| formula | symmetry | case | method | remark | result |
|---|---|---|---|---|---|
| MgCl2 surface with (10-14) orientation | - | ligand transfer Cl* + Hacnac → acnac* + HCl (acnac = 4-iminopent-2-en-2-olate), which hands acnac to a top Mg atom (originally bonded to 5 Cl), 1.56 nm^2 surface supercell | RPBE//r2SCAN+rVV10 | r2SCAN+rVV10 missed its lab check on barriers | activation barrier (from the adsorbed state) 1.75 eV; transition-state energy (relative to the separated reactants) 1.25 eV; reverse barrier (from the adsorbed products) 0.02 eV |
| niobium disilicide (NbSi2) | P6222 | Co substitutional on Nb (CoNb) | PBEsol on r2SCAN geometries | not checked against measurements | solution energy (against bulk Co and bulk Nb) 2.03 eV |
| monoclinic gallium oxide | - | Pb substitutional on Ga (PbGa), charge 0, spin 1/2, on the Ga site with 6 O at a mean 2.00 Å, about Cs symmetry, nucleus: Ga with 6 O at 1.92 to 2.08 Å, 6.13 Å from the atom with the most spin, mean of 2 alike | r2SCAN on HSE06 geometries | this charge is never the stable one | quadrupole coupling eQVzz/h of ⁶⁹Ga 8.35 MHz; net spin on the atom (in its Voronoi cell) 0.001 electrons |
| rearranged form of amorphous HfO2 with F, then modified (O replaced by 2 F: 0.8 per nm²) | - | recoil ejection of HfF from the surface, Hf at z_top − 1.77 Å (z_top = highest atom), HfF kicked as one unit along the outward normal, bonded to the surface via 2 Hf-O and 5 Hf-F, A = 1.19 nm², T = 0 K | RPBE on r2SCAN geometries | not checked against measurements; a learned potential made the glass | frozen-atom removal energy (to take neutral HfF far away with every atom frozen) 17.99 eV |
| wurtzite AlN | P63mc | O on N's site next to Ti on Al's site, charge 0, spin 1, about Cs symmetry, nucleus: Al with 3 N at 1.85 to 1.88 Å and 1 O at 1.86 Å, 3.18 Å from the atom with the most spin, mean of 2 alike | PBEsol on HSE06 geometries | - | quadrupole coupling eQVzz/h of ²⁷Al 9.27 MHz; net spin on the atom (in its Voronoi cell) 0.011 electrons |
| β-Si3N4(0001) with 6.0 NH2 and 6.0 NH per nm² | - | band of the rock of NH2 bonded to Si (4 modes per cell) at the reacting site before the step Ru(chd)(CO)3 → Ru(chd)(CO)2* + CO (chd = 1,3-cyclohexadiene), 1.5 nm² cell | rev-vdW-DF2 | not checked against measurements; less sure, as it couples to atoms that were held | infrared intensity (per cell, field normal to the surface) 5.0 km/mol |
| [Ge(C2O4)2(OH)(H2O)]- (solvent: water) | - | octahedral, singlet, ligand bound by 4 carboxyl O; ligand, in any protonation state: oxalate | ωB97M-V/SMD//B3LYP-D4 with no outer waters | - | HOMO energy -10.416 eV; LUMO energy (may be a diffuse state) 0.594 eV; continuum solvation energy -289.5 kJ/mol; dipole moment (about the center of mass) 13.55 D |
| an O vacancy with added N near the interface of orthorhombic HfO2(100) on amorphous SiO2 | - | 0.3 Å into the orthorhombic HfO2 from interface 1 | r2SCAN | one site in one model; shallow levels aren't counted; the defect moves or rebonds away from this site; includes a wider rearrangement of the stack; a more oxidized form may be more stable | stable charge with the Fermi level at the VBM of orthorhombic HfO2 5 e; stable charge with the Fermi level at the CBM of orthorhombic HfO2 -1 e |
| (101) surface of α-cristobalite SiO2 with a single-silanol density of 4.9 nm⁻² | - | O atom (in F4HO2W; bonded to O and W) of the adsorbed product of the step O-WF5* + H2O2 → O-WF4(OOH)* + HF (earlier: WF6 binds at O-H and loses F as HF), at a coverage of 0.61/nm² | r2SCAN ΔSCF on r2SCAN+rVV10 geometries | its lab check passed, but had no case like this; the product may have lower forms | initial-state part of the O 1s shift (relative to the substrate's own line) 2.42 eV |
| reaction Ru(C2H5)Cp(CO)2* → Ru(cyclo[CCHCHCHCH])(C2H5)(CO)2* + H* on Ru(0001) precovered with 5.0 O per nm² | - | cell cross-section 1.59 nm^2 | rev-vdW-DF2 | this method missed its lab check on clean surfaces' barriers | activation barrier from the adsorbed reactant 0.49 eV |
| the gas-phase dissociation GaCl(NMe2)2⁺ → GaCl(NMe2) + NMe2⁺ (rearranged) | - | - | ωB97M-V//ωB97X-D3(BJ) | not checked against measurements | dissociation energy at 0 K 1.04 eV |
| bulk NiF2 | P42/mnm | etch reaction NiF2(s) + 2 H(Me2amd)(g) → Ni(Me2amd)2(g) + 2 HF(g) (Me2amd = N,N'-dimethylacetamidinate) | HSE06-D3(BJ)//r2SCAN+rVV10 | only r2SCAN+rVV10 has a lab check's verdict | overall reaction energy per atom removed 2.61 eV |
| single Au adatom at a triangular-microfacet step edge (B step) on the (0001) face of Zr | - | - | r2SCAN+rVV10 | the slab's magnetism may be an artefact | energy at the step's foot relative to the terrace -0.384 eV |
| octafluorocyclobutane adsorbed on chlorinated rutile TiO2(110), with 2.6 terminal Cl and 2.6 bridging Cl per nm² | - | coverage 0.87 per nm², intact | RPBE-D3//r2SCAN+rVV10 | not checked against measurements; depends on the slab's thickness | adsorption energy (negative if bound) -0.23 eV |
| Hf0.5Zr0.5O2 in the antipolar Pbca structure, dual-substituted on the cation sublattice with 3.12% Al and 3.12% P | - | zero pressure, one Hf15Zr15AlPO64 SQS | LDA | not checked against measurements | energy relative to the polar Pca21 phase -1.1 meV per formula unit |
| amorphous In-Ga-O with In:Ga = 2:1 | - | O atom (bonded to 3 In; 3.15 Å from the defect) at an O vacancy holding two H (charge 0; as two H on metals; the missing O was bonded to 4 In; nearest metals In at 2.2 Å, In at 2.2 Å, In at 2.3 Å, In at 2.4 Å and Ga at 3.7 Å) | r2SCAN | such values missed their lab check; a learned potential made the glass | quadrupole coupling C_Q of ¹⁷O 5.68 MHz; field-gradient asymmetry η 0.32 |